Calculated properties

CrRuP (P-62m); DFT (PBE); density: 7.73 g/cm³; energy above the convex hull of competing phases: 44 meV/atom; cohesive energy (E$_{coh}$): 5.24 eV atom⁻¹; D(E$_F$): 0.53 per eV per atom
Au$_3$Li$_4$NiO$_8$ (C2/m, no. 12); a learned potential, on a structure that the potential relaxed and DFT didn't; MLIP-relaxed volume (no DFT relaxation): 10.58 Å3/atom; MLFF formation energy E$_{form}$ of the MLFF-optimised structure without DFT re-optimisation: -1.026 eV atom⁻¹; MLIP energy above competing phases (MLIP-relaxed structure, no DFT relaxation): 125 meV/atom
Pd4Au3Hg (Im-3m); r2SCAN meta-GGA; formation energy: -0.16 eV atom⁻¹
B$_2$BiLaO$_6$ (P2$_1$/m, no. 11); DFT (PBE); magnetization M: 0.00 μB/atom
Cs$_2$F$_6$HgZn (Fm$\bar{3}$m, no. 225); HSEsol; theoretical smallest direct gap: 3.73 eV; theoretical E$_g$^SOC: 3.67 eV; density: 6.54 g/cm³; energy above the convex hull of competing phases: 0 meV/atom
BaLaO$_6$Ti$_2$ (Fm$\bar{3}$m, no. 225); DFT (PBE); formation energy: -3.15 eV atom⁻¹
elpasolite Cs$_2$F$_6$KV; DFT (PBE); formation energy: -2.90 eV atom⁻¹
NbO$_3$Ti$_2$ (P4/mmm, no. 123); r2SCAN meta-GGA; volume per atom: 11.6 Å3/atom